Computed values

Formula  Method  Remark  Result
IrO2(110)/Pa(101) stack  r²SCAN+rVV10  -  work of separation 6.58 J/m²; shortest distance across 2.23 Å; contact potential 2.46 eV
Cu(110)/tetragonal HfO2(100) stack, fit 2  r²SCAN+rVV10  this method failed a lab check: work of separation  work of separation 1.87 J/m²
IrO2(110)/CuTe(001) stack  r²SCAN+rVV10  -  work of separation 0.593 J/m²; shortest distance across 2.22 Å; contact potential 1.35 eV
Ni2Ge(100)/ZrPtGe(001) stack  r²SCAN+rVV10  -  work of separation 3.21 J/m²; shortest distance across 2.37 Å; contact potential 0.333 eV
NdSe(100)/AcH2(111) stack  r²SCAN+rVV10  -  work of separation 0.894 J/m²; shortest distance across 2.43 Å; contact potential 0.216 eV
Fd-3m NdPt2(100) on Fm-3m CdF2(110), fit 2  r²SCAN+rVV10  this method failed a lab check: work of separation  work of separation 2.30 J/m²
R-3m PdCoO2(0001) on Pm-3n Nb3Ge(111)  r²SCAN+rVV10  -  work of separation 5.04 J/m²; shortest distance across 2.48 Å; contact potential 1.04 eV
CdO(100)/Zr3GeO8(001) stack  r²SCAN+rVV10  -  work of separation 0.983 J/m²; shortest distance across 2.05 Å; interface dipole -1.28 eV
NbC(100)/Th(100) stack  r²SCAN+rVV10  -  work of separation 2.61 J/m²; shortest distance across 2.58 Å; contact potential 0.154 eV
CaMoO4(001)/CaWO4(001) stack  r²SCAN+rVV10  -  work of separation 1.48 J/m²; shortest distance across 2.42 Å; interface dipole 0.0213 eV
Fm-3m LiH(100) on R3m InGaZnO4(11-20)  r²SCAN+rVV10  -  work of separation 0.888 J/m²; shortest distance across 1.75 Å; interface dipole -0.613 eV
Fm-3m ZrN(100) on Fm-3m KF(100)  r²SCAN+rVV10  this method failed a lab check: work of separation  work of separation 0.407 J/m²
NaF(100)/orthorhombic BaTiO3(100) stack  r²SCAN+rVV10  -  work of separation 0.699 J/m²; shortest distance across 2.09 Å; interface dipole -1.42 eV
MoO3(100)/AlNbO4(001) stack  r²SCAN+rVV10  -  work of separation 0.332 J/m²; shortest distance across 2.21 Å; interface dipole -0.389 eV
Fm-3m MgO(100) on Cmce Ba2PdF6(100), fit 2  r²SCAN+rVV10  -  work of separation 0.560 J/m²; shortest distance across 2.05 Å; interface dipole -0.00638 eV
In(101)/PbO(100) stack  r²SCAN+rVV10  this method failed a lab check: work of separation  work of separation 0.378 J/m²